Simulation summary

| Formula | System | Method | Remark | O K-edge absorption cross section at the 1st of 3 peaks [Mb] | Absolute height of the 2nd of 3 peaks in the oxygen K-edge absorption spectrum [Mb] | O K-edge XAS peak height (absolute cross section, 3rd of 3 peaks) [Mb] |
|---|---|---|---|---|---|---|
| am-InGaZnO$_{4}$ | O atom (of a hydroxyl; neighbours Ga at 1.91 Å (which has 5 O), In at 2.27 Å (6 O), In at 2.57 Å (6 O); H at 0.982 Å; 0.98 Å from the defect) at interstitial H (charge +1; as a hydroxyl; nearest metals Ga at 2.4 Å, In at 2.5 Å, In at 2.7 Å, In at 2.9 Å and In at 3.0 Å), spectral broadening 1 eV, measured ZnO peak used as the energy calibration standard | r2SCAN with half a core hole | not checked against measurements; a learned potential made the glass | 0.89 | 1.31 | 0.85 |